First-principles data

We ran HSE06 ΔSCF on r²SCAN+rVV10 geometries on a surface O atom (bonded to Si, and to Hf of the adsorbate; 0.4 Å below the adsorbate-free surface's top heavy atom) beside the adsorbed product of the step O-Hf(OEt)3* + H2O → O-Hf(OH)(OEt)2* + EtOH (earlier: Hf(OEt)4 monomer binds at O-H and loses OEt as EtOH) on (101) surface of α-cristobalite SiO2 with a single-silanol density of 4.9 nm⁻² (coverage 0.61 per nm²) (remark: its lab check passed, but had no case like this; the product may have lower forms) and found that its O 1s binding energy (referenced to the vacuum level of the adsorbate-free surface, calibrated to one measured line) is 536.94 eV and its ΔEB(O 1s) relative to the substrate line is -1.01 eV.